When Ti(CH3NCH2)(N(CH3)2)2Cp adsorbed on Si/Ti-terminated C54-TiSi2(131) (axes a < b < c) is calculated with rev-vdW-DF2 (remark: a bond is so stretched that an adsorbate may be little more than its pieces), the max. C-N bond length (adsorbate) is 1.48 Å and the length of the longest C-C bond within the adsorbed species is 1.43 Å.
When Ni(iPr-amd)2 adsorbed on Ni/Si-terminated NiSi(111) precovered with 0.6 iPr-amd per nm² (1.54 nm² cell, iPr-amd: N,N'-diisopropylacetamidinate) is calculated with rev-vdW-DF2 (remark: the surface itself rearranges), the max. C-N bond length (adsorbate) is 1.50 Å.
When Al(N(CH3)2)2(dmap) adsorbed on Al-terminated NiAl(100) (dmap: 1-dimethylamino-2-propoxide) is calculated with rev-vdW-DF2, the max. C-N bond length (adsorbate) is 1.50 Å and the max. Al-N bond length (adsorbate) is 2.00 Å.